{"compound": "amorphous Hf2Si2O5N2", "system": "reaction Hf-O + NH3 → Hf-NH2 + H-O of one molecule with one Hf-O bond, at one 2.02 Å bond picked for a low transition state, with the attacked Hf bonded to 6 O, and the leaving O to 2 Hf at an angle of 104° to the bond", "method": "PBE0-D3(BJ) on r²SCAN+rVV10 geometries", "remark": "barely checked against measurements; a learned potential made the glass; other bonds change too; probably about 0.2 eV too low, to judge by coupled cluster on molecules; the search is unsure in glasses with a metal; includes a lasting rearrangement of the glass", "transition-state energy (relative to the free gas and the empty glass) [eV]": -0.29}